Calculated properties

According to DFT-LDA, monoclinic Si4GeC3 (Pm) has a theoretical VBM–CBM gap of 0.00 eV.